First-principles data

MgGe3S2Se2 (space group R-3m) by DFT-PBEsol → elastic constant C13 47.31 GPa, elastic constant C33 112.4 GPa, elastic constant C44 59.39 GPa, Poisson's ratio (Hill average) 0.232, longitudinal speed of sound in a polycrystal 5.235 km/s, transverse speed of sound in a polycrystal 3.094 km/s
HfGeO4 (space group P-421m) by DFT-PBEsol → elastic constant C13 152.8 GPa, elastic constant C33 470.7 GPa, elastic constant C44 114.5 GPa, Poisson's ratio (Hill average) 0.279, longitudinal speed of sound in a polycrystal 6.814 km/s, transverse speed of sound in a polycrystal 3.774 km/s
NbSiC2 (space group #160) by DFT-PBEsol → elastic constant C13 110.9 GPa, elastic constant C33 386.6 GPa, elastic constant C44 37.47 GPa, Drude plasma energy (mean over directions) 3.838 eV, Drude plasma energy (in the basal plane) 3.848 eV, Drude plasma energy (along c) 3.818 eV
Sn2Bi2Te5 (space group #164) by DFT (LDA) → elastic constant C13 29.68 GPa, elastic constant C33 56.06 GPa, elastic constant C44 39.84 GPa, Poisson's ratio (Hill average) 0.232